Calculated properties

[r2SCAN+SOC] orthorhombic Ir₃Ga₂B (Pmm2, #25): calculated Eg = 0.00 eV
[GGA-PBEsol] L12 NbCo₃ (Pm3̄m, #221): EPC constant λ = 0.192, mean free path le of conduction electrons at 300 K = 9.713 nm
[r²SCAN] tetragonal GePtO₄ (I4₁md, #109): hole effective mass (harmonic mean over directions) = 1.836 m_0
[mTASK] tetragonal Cd₄SSeTe₂ (I4̄2m, #121): calculated minimum vertical band gap = 1.981 eV
[r²SCAN] orthorhombic PbSn₃Se₃S (Amm2, #38) (remark: doubtful: the cell and its end members may not have kept one structure): ΔE_mix vs. Cmmm PbSn₃Se₄ and Cmmm PbSn₃S₄ = 0.089 meV/atom
[SevenNet-l3i5 (machine-learned potential)] Sr2ZnS2F2 (P-4m2): elastic stiffness c44 = 33.32 GPa, Poisson's ratio (Hill) = 0.280, longitudinal sound velocity vl (polycrystalline) = 4.955 km/s, polycrystalline shear wave velocity = 2.740 km/s, Debye temperature from elastic constants = 337.2 K
[GGA-PBEsol] trigonal KLaBaF₆ (P3, #143) (remark: doubtful): hole effective mass (harmonic mean over directions) = 2.100 m_0
[PET-MAD-S 1.6 (machine-learned potential)] tetragonal YMgPd₆ (P4/mmm, #123): bulk elastic modulus = 125 GPa
[r²SCAN] TiTe (Pnma), on the lattice of ZrTe: calculated Eg = 0.00 eV
[r²SCAN] LaTi2PdRh (Fmm2): atomic volume = 20.4 Å3/atom
[GGA-PBEsol] MoPt2Ag (P4/mmm): formation enthalpy = -0.24 eV atom⁻¹
[GGA-PBEsol] rhombohedral SnGe₃ (R3̄m, #166) (remark: without LO-TO splitting): highest optical phonon frequency at Γ = 269 1/cm
[PBEsol+DMFT] hexagonal TiCoSi (P6̄2m, #189): maximum long-time d-shell magnetic moment in the paramagnetic phase = 0.178 μ_B, largest equal-time local magnetic moment of any d shell = 1.609 μ_B, quasiparticle mass enhancement factor m*/mb = 1.292
[GGA-PBEsol] NbRh2Al (P4/mmm): elastic stiffness c13 = 170.3 GPa, elastic stiffness c33 = 345.6 GPa, elastic stiffness c44 = 133.6 GPa, Poisson's ratio (Hill) = 0.286, longitudinal sound velocity vl (polycrystalline) = 6.338 km/s, polycrystalline shear wave velocity = 3.468 km/s
[PET-OMat-S (machine-learned potential)] Ru2CuAl9 (P-3m1): lowest optical-branch frequency at the BZ center (negative for an imaginary mode) = 80.51 1/cm
[r²SCAN] monoclinic Na₂AcYS₄ (P2/m, #10): formation enthalpy = -2.12 eV atom⁻¹